Computed values

compound & method & remark & result \\
\hline
hexagonal Ti$_2$AlC(0001) with a tetragonal Mo$_5$Si$_3$(101) overlayer & r²SCAN+rVV10 & - & work of separation 4.57 J/m²; shortest distance across 2.41 Å; contact potential -0.11 eV \\
P-4m2 InGaP2(100) [zincblende (110)] on P-3m1 HfS2(0001) & r²SCAN+rVV10 & - & work of separation 0.24 J/m²; shortest distance across 3.16 Å; interface dipole -0.25 eV \\
rock-salt HoN(100) with a monoclinic Bi$_2$Se$_3$O$_{10}$(100) overlayer & r²SCAN+rVV10 & - & work of separation 1.18 J/m²; shortest distance across 1.84 Å; interface dipole 2.50 eV \\
rhombohedral CrI$_3$(0001) with a trigonal TiTe$_2$(0001) overlayer & r²SCAN+rVV10 & this method failed a lab check: work of separation & work of separation 0.23 J/m² \\
cubic Si(110) with a pyroxene-type BiGaO$_3$(001) overlayer & r²SCAN+rVV10 & - & work of separation 1.64 J/m²; shortest distance across 1.69 Å; interface dipole -0.18 eV \\
bilayer Ag2IF(H2O) & r²SCAN+rVV10 & - & work of separation 0.569 J/m²; shear stiffness 26.0 GPa/nm; gap between the layers' outermost nuclei 0.514 Å \\
rhombohedral MgAl$_2$Se$_4$(0001) with a rhombohedral GeSb$_2$Te$_4$(0001) overlayer & r²SCAN+rVV10 & - & work of separation 0.20 J/m²; shortest distance across 3.71 Å; interface dipole 0.10 eV \\
tetragonal Ba$_3$In$_2$O$_6$(001) with a tetragonal AlInAs$_2$(001) [zincblende (100)] overlayer & r²SCAN+rVV10 & - & work of separation 0.90 J/m²; shortest distance across 2.16 Å; interface dipole 1.96 eV \\
tetragonal Nd$_2$O$_2$Te(102) with a L10 MnPt(110) overlayer & r²SCAN+rVV10 & this method failed a lab check: work of separation & work of separation 1.35 J/m² \\
film of Sr(111) on rock salt-structured MgO(001) & r²SCAN+rVV10 & this method failed its lab check & work of separation 0.31 J/m²; work of adhesion (at most twice the metal's surface energy) 0.31 J/m²; contact angle 106 degrees \\
rhombohedral AgScO$_2$(0001) with an orthorhombic LaOS(201) overlayer & r²SCAN+rVV10 & - & work of separation 1.65 J/m²; shortest distance across 2.14 Å; interface dipole 0.73 eV \\
hexagonal BaAgP(0001) with a rhombohedral MnTiO$_3$(0001) overlayer & r²SCAN+rVV10 & - & work of separation 1.09 J/m²; shortest distance across 2.53 Å; interface dipole 1.16 eV \\
monoclinic HfO$_2$(11$\bar{1}$) with an orthorhombic Ag$_2$GeS$_3$(100) overlayer & r²SCAN+rVV10 & - & work of separation 0.44 J/m²; shortest distance across 2.34 Å; interface dipole 0.36 eV \\
cubic CaO(100) with a tetragonal PdHg(111) overlayer & r²SCAN+rVV10 & this method failed a lab check: work of separation & work of separation 0.98 J/m² \\
orthorhombic Sr$_3$P$_4$(010) with a monoclinic LuNbO$_4$(010) overlayer & r²SCAN+rVV10 & - & work of separation 0.79 J/m²; shortest distance across 2.46 Å; interface dipole 0.67 eV \\
cubic La(100) with a tetragonal Hf$_5$Te$_4$(110) overlayer & r²SCAN+rVV10 & - & work of separation 1.56 J/m²; shortest distance across 3.21 Å; contact potential 0.65 eV \\